B-doped wurtzite Ga0.75Sc0.25N with B on 2.08% of cation sites (zero stress, one Ga35Sc12BN48 SQS supercell, coherent switching path through the planar layered-hexagonal structure) was studied in HSE06 on r2SCAN+rVV10 geometries (remark: not checked against measurements), where its polarisation switching barrier equals 268.0 meV per formula unit.
a Ge dangling bond (backed by two Si and one Ge) with added H near the interface of SiO2 on relaxed Si0.5Ge0.5(001) (1.4 angstroms inside the Si0.5Ge0.5 from interface 1) was studied in DFT-HSE06 (remark: one site in one model; a lower structure may be missing; this method missed its lab check), where its Eb(H) at constant q = 0 (vs. free H atom, Eb > 0 means bound) equals 3.04 eV, its energy cost of removing the bound H as a free atom with the Fermi energy at the valence band edge Ev of Si0.5Ge0.5 equals 3.01 eV, its H binding energy relative to the gas-phase atom (positive when bound, EF midway between the VBM and CBM of Si0.5Ge0.5) equals 3.04 eV and its H binding energy Eb (free-atom reference, positive if bound, EF at the Si0.5Ge0.5 CBM) equals 2.73 eV.
Within transition-state theory on r2SCAN+rVV10, the reaction O-H* + Hf(MeCp)2Me2 → O-Hf(MeCp)2Me* + CH4 (Hf(MeCp)2Me2 = dimethylbis(methylcyclopentadienyl)hafnium) on model SiOCH: methylated a-SiO2, 2.8 Si-CH3 nm⁻², 1.4 OH nm⁻² (10 Pa gas pressure, 1.45 nm² cell) (remark: not checked against measurements; one patch of a glass that a learned potential made; the slab may have a lower form) is found to have an Ea,des of the gaseous product at 250 °C (Arrhenius) of 0.04 eV, a log10 of the prefactor of desorption of the gaseous product in s⁻¹ at 250 °C of 12.9 and a 250 °C desorption rate constant of the gaseous product, as log10(k/s⁻¹) of 12.4.
Mo(CO)6 adsorbed on a full inhibitor layer of aniline (bound by aniline → C6H6N* + ½ H2; 2.6 per nm²), less one molecule per cell, on bare Mo(110) (1.54 nm² cell, gas at 10 Pa) was studied in transition-state theory on r2SCAN+rVV10 (remark: not checked against measurements; with estimated vibrations), where its log₁₀ of the equilibrium fractional surface coverage of the undissociated molecule at 250 °C, reactions excluded equals -9.1.
Within CCSD(T)//ωB97X-D3(BJ), dissociative electron attachment to gas-phase MoSF4 yielding S⁻ and MoF4 (remark: not checked against measurements; some of this molecule's thresholds have a large triples correction) is found to have a thermodynamic threshold energy at 0 K of 1.85 eV.
the aqueous conversion of [Cu(C5H7O2)(H2O)] (distorted T-shaped, singlet, ligand bound by 2 carbonyl O) to [Cu(C5H7O2)(H2O)2] (T-shaped, singlet, ligand bound by 1 C) (balanced by liquid water; ligand, in any protonation state: acetylacetonate) was studied in r2SCAN-D4/SMD//B3LYP-D4 with no outer waters (remark: not checked against measurements), where its standard Gibbs free energy change at 25 °C equals 22.4 kJ/mol.
Within ωB97M-V//ωB97X-D3(BJ), gaseous Rh(OH)⁺ (quartet, cation of: hydroxorhodium) (remark: the doublet is spin-contaminated, so the true gap may differ much; a ground state's spin is unsure) is found to have an electronic spin-state splitting E_doublet − E_quartet of 0.03 eV.
The reaction GeH2* → GeH* + H* (decomposition of an adsorbed fragment; the group's H moves to a surface Ge atom that is bonded to its site) bridging neighbouring atoms of two dimers in one row (Si and Si) on otherwise clean Si0.5Ge0.5(001)-(2×1) strained to the Si lattice constant (−2.0%) (A = 2.36 nm² per surface cell) was studied in rev-vdW-DF2//r2SCAN+rVV10 (remark: r2SCAN+rVV10 missed its lab check on barriers; a state with two lone dangling bonds may have a lower, spin-polarized form; one random arrangement of the alloy), where its activation barrier equals 0.79 eV.